Q: What does PBE+D3(BJ) give for tetragonal MgNaAs (P4/nmm, tetragonal) (-1.2% biaxial strain in the (001) plane)?
A: The strain energy E_s is 1.570 meV atom⁻¹ and the average in-plane stress (tensile positive) is -0.983 GPa.